Calculated properties

Q: What does r²SCAN give for Na<sub>5</sub>CoF<sub>8</sub> (R-3m, no. 166)?
A: The calculated k-mesh bandgap (can be wider than the actual bandgap, values under 0.1 eV given as 0) is 0.97 eV.

Q: What does PBE+U give for LiMnNbO<sub>4</sub> (P4<sub>3</sub>22, no. 95)?
A: The calculated k-mesh bandgap (can be wider than the actual bandgap, values under 0.1 eV given as 0) is 2.81 eV.